Simulation summary

Task: estimate the hybrid DFT (HSE06) result for a complex of a nitrogen atom occupying an oxygen lattice site and a missing zinc atom (N_{O}–v_{Zn}) in B4 zinc oxide (charge -2, spin 1/2, about Cs symmetry, nucleus: O with 4 Zn at 1.95 to 1.99 Å, 3.26 Å from the atom with the most spin, mean of 2 alike).
Answer: ¹⁷O Fermi contact term 2.42 MHz, ¹⁷O axial hyperfine parameter b with A∥ = a + 2b -0.16 MHz, nuclear quadrupole coupling constant of ¹⁷O 0.51 MHz, EFG asymmetry parameter η 0.89, spin density integrated over the atom's Voronoi cell -0.002 electrons and PAW-sphere p spin population of the atom -0.001 electrons